First-principles data

| Crystal | Symmetry | Functional | Bulk modulus B_0 [GPa] |
|---|---|---|---|
| Mn-Fe-Pd-Ni compound MnFePdNi | Pmmm | SevenNet-l3i5 (machine-learned potential) | 118 |